Ru4PdSi5 [P4/mmm] by DFT (LDA) -> computed band gap 0.00 eV
lanthanum palladium arsenide (La2PdAs) [Cmcm, no. 63], (001)-oriented surface, 4.4 Å film by DFT (r2SCAN) -> surface energy 1.03 J/m2
SrIrZn2 [P63/mmc], Li substituting for Zn, 1 in 16 by DFT (LDA) -> density of states within about 0.4 eV of the Fermi level 0.500 states/eV per atom
Fe-Ni compound Fe4Ni [R-3m, no. 166], (10-11)-oriented surface, 8.4 Å film by DFT-PBEsol -> density of states within about 0.2 eV of the Fermi level 1.113 states/eV per atom, spin polarisation near the Fermi level -44.89 %, largest spin moment on one atom 2.789 μB